Computed values

Q: What does r2SCAN give for MAB phase Mo2AlB2?
A: The electronic DOS in a window of about ±0.4 eV centered on the Fermi energy is 0.417 states/eV per atom.

Q: What does TM give for a (11-20)-oriented surface of KGeO6I (P312, No. 149) (film thickness 5.0 Å)?
A: The theoretical bandgap is 1.73 eV.

Task: estimate the HSE06 result for a (100)-oriented surface of SrReO3 (C2/m, No. 12) (film thickness 12.3 Å).
Answer: theoretical bandgap 1.79 eV

Q: What does PBEsol give for a neutral P-on-In antisite in In2Al2PAs3 (P-4m2) (32-atom cell)?
A: The theoretical energy gap between occupied and unoccupied states is 0.000 eV.